First-principles data

formula & space group & case & theory & remark & result \\
\hline
AlN(0001) with 3/4 ML NH$_{2}$ and 1/4 ML NH$_{3}$ on the top-layer Al atoms & - & reaction N-H* + SiMe3(NMe2) → N-SiMe3* + HNMe2 (SiMe3(NMe2) = (dimethylamino)trimethylsilane), 1.00 nm² supercell & r2SCAN+rVV10 & this method missed its lab check on barriers; a lower path may exist; the polar slab has an unscreened field & activation barrier (from the adsorbed state) 2.66 eV; transition-state energy (relative to the separated reactants) 2.04 eV \\
(010) β-Ga$_{2}$O$_{3}$ hydroxylated to 5.8 bridging and 5.8 terminal OH/nm² & - & surface O atom (bonded to 3 Ga; 1.9 Å below the surface's top heavy atom; one of 4 alike) & HSE06 ΔSCF on r2SCAN+rVV10 geometries & its lab check passed, but had no case like this & core-level O 1s binding energy (from the vacuum level, calibrated to one measured line) 535.66 eV; core-level O 1s binding-energy shift (relative to the substrate's own line) -0.10 eV \\
diamond cubic Si & Fd-3m & Cu on Si's site, charge -1, no free-carrier scattering, 1e20 defects/cm³ & r2SCAN + T-matrix and Boltzmann transport & this method missed its lab check on dopants that give free carriers; rough, as its electronic state depends on the k-points; sensitive to a small gap between the defect's levels & mean phonon-defect scattering rate (1 THz) 1.4 ns⁻¹; mean phonon-defect scattering rate (1.5 THz) 12 ns⁻¹; mean phonon-defect scattering rate (2 THz) 110 ns⁻¹; mean phonon-defect scattering rate (3 THz) 280 ns⁻¹; mean phonon-defect scattering rate (4 THz) 160 ns⁻¹; mean phonon-defect scattering rate (6 THz) 110 ns⁻¹ \\
TiN(100) + 16.8 O/nm² (adsorbed on the bare surface) & - & reaction O(g) → O(surface), 0.71 nm² surface cell & r2SCAN+rVV10 & not checked against measurements; a rebuilt layer, which a real surface needn't reach; the slab may be too thin & mean reaction energy (from zero up to this coverage) -6.12 eV \\
Li$_{2}$PdGa & F$\bar{4}$3m & DFT-r2SCAN optimised crystal structure & r2SCAN with spin–orbit coupling + Boltzmann transport with a constant mean free path & not checked against measurements & transverse orbital magnetoresistance Δρ/ρ (averaged over three axes, with field times mean free path at 100 T nm) 0.35 %; transverse orbital magnetoresistance Δρ/ρ (averaged over three axes, with field times mean free path at 1000 T nm) 16 %; longitudinal orbital magnetoresistance Δρ/ρ (averaged over three axes, with field times mean free path at 100 T nm) 0.15 %; longitudinal orbital magnetoresistance Δρ/ρ (averaged over three axes, with field times mean free path at 1000 T nm) 6.0 % \\
amorphous hydrogenated silicon-rich nitride (SiN:H) with 13 atomic percent hydrogen (simulation cell Si$_{52}$N$_{56}$H$_{16}$) & - & reaction Si-Si + H2O → Si-OH + H-Si of one molecule with one Si-Si bond, at one 2.6 Å bond picked for a low transition state, with the attacked Si bonded to 2 N and 2 Si, and the leaving Si to 1 N and 3 Si at angles of 109°, 112° and 126° to the bond, at the transition state & r2SCAN+rVV10 & the glass is a bond-switching model & Bader charge of the attacked Si 2.10 e; Bader charge of the leaving Si 0.97 e; Bader charge of the molecule's O -1.37 e; Bader charge of the transferred H 0.40 e \\
InGaZnO4 & P2/m & vacancy of Ga next to interstitial H, Ga and Zn ordered in rows, charge -1, spin 1/2, about C1 symmetry, nucleus: O with 2 Ga at 1.89 to 2.18 Å and 2 Zn at 1.98 to 1.99 Å, 2.55 Å from the atom with the most spin & DD-PBE0 on HSE06 geometries & this charge is never the stable one & isotropic ¹⁷O hyperfine coupling a -24.0 MHz; axial ¹⁷O hyperfine coupling b (A∥ = a + 2b) -15.5 MHz; net spin on the atom (in its Voronoi cell) 0.087 electrons \\
gaseous MoH5 & - & - & PBE0-D3(BJ) & - & shortest Mo-H distance (centre to ligand) 1.643 Å; longest Mo-H distance (centre to ligand) 1.702 Å; intrinsic atomic orbital charge on the central Mo 0.65 e; Bader charge on the central Mo 1.40 e \\